{"compound": "BaAs2Se4", "space_group": "#14", "method": "r2SCAN+rVV10", "formation energy [eV per atom]": -0.8}
{"compound": "Ga2Ca3P4", "space_group": "#15", "method": "DD-RSH-CAM with spin-orbit coupling", "calculated excess of the least direct gap over the band gap by DD-RSH-CAM [eV]": 0.10}
{"compound": "Pd3AgS4", "space_group": "#84", "method": "r2SCAN+rVV10", "density [g/cm³]": 6.38, "energy above competing phases [meV/atom]": 23, "cohesive energy [eV/atom]": 3.94, "states at Fermi level [per eV per atom]": 0.27}
{"compound": "La4Ge7", "space_group": "C2221", "method": "DFT (r2SCAN)", "volume [Å³ per atom]": 25}
{"compound": "MnZrO3", "space_group": "R-3", "system": "ion: O, by: vacancy, directions: 3", "method": "a learned potential (on structures that it relaxed and DFT didn't)", "migration barrier for O by vacancies in all three directions, by a learned potential [eV]": 0.93}
{"compound": "Y8OsSi7O28", "space_group": "Cm", "method": "r2SCAN0", "formation energy [eV per atom]": -3.4}
{"compound": "Ga16Pd7Zr6(1 0 0)", "space_group": "#225", "method": "DFT (r2SCAN)", "work function [eV]": 4.4}
{"compound": "LiAsO3", "space_group": "R3c", "method": "derived from HSE06, and from the study of self-trapping (r2SCAN, with the carrier's self-interaction removed), with any spin-orbit correction", "calculated band gap, with any spin-orbit shift, less the depth of the self-trapped hole's level [eV]": 1.88}
{"compound": "Al2Mg3(1 1 1)", "space_group": "#213", "method": "DFT (r2SCAN)", "surface energy [J/m²]": 0.8}
{"compound": "PbMoTi2", "space_group": "#123", "method": "DFT (r2SCAN)", "formation energy [eV per atom]": -0.2}
{"compound": "zircon VLuO4", "system": "gap: HSE06", "method": "the Bethe-Salpeter equation (on r2SCAN's bands)", "binding energy of the lowest singlet exciton by the Bethe-Salpeter equation [eV]": 1.248, "height of the first bright exciton above the lowest singlet [meV]": 329, "separation of the lowest singlet from the first that isn't dark [meV]": 329, "total oscillator strength of the first bright exciton [per nm³]": 1.15, "best-polarised oscillator strength of the first bright exciton [per nm³]": 3.4, "height of the lowest singlet exciton above the lowest triplet [meV]": 368.0}
{"compound": "ordered Ba0.875Sr0.125PtTeO6", "space_group": "#149", "method": "r2SCANh", "calculated band gap with spin-orbit coupling [eV]": 3.48, "density [g/cm³]": 6.67, "energy above competing phases [meV/atom]": 3}
{"compound": "NiSc4Ge8(0 0 1)", "space_group": "#25", "system": "no spin", "method": "DFT (r2SCAN)", "surface energy [J/m²]": 1.2}
{"compound": "Al2Zn(0001)", "space_group": "#164", "method": "DFT (r2SCAN)", "adsorption energy of whole CO2 in r2SCAN [eV]": -0.19}
{"compound": "SnLa2O", "space_group": "#122", "method": "hybrid DFT (HSE06)", "calculated least direct gap [eV]": 0.33}
{"compound": "B2 AlSc", "method": "r2SCAN+rVV10", "net magnetic moment [μB per atom]": 0.0}